DFT results

| crystal | space group | system | theory | result |
|---|---|---|---|---|
| In2BP3 | I-4m2 | - | HSE | theoretical lowest direct bandgap 1.052 eV |
| SrPdAs | P6_3/mmc, no. 194 | on the lattice of SrPdP | optB88-vdW | density of states N(E) averaged over approximately EF ± 0.2 eV 0.615 states/eV per atom |